DFT-PBEsol run on CaO6P2Pd in No. 146 finished: D_calc = 3.352 g/cm3, average distance from each atom to its closest neighbor = 1.655 Å, cell length a = 5.701 Å, average distance from the P site to its 6 nearest neighbors = 2.288 Å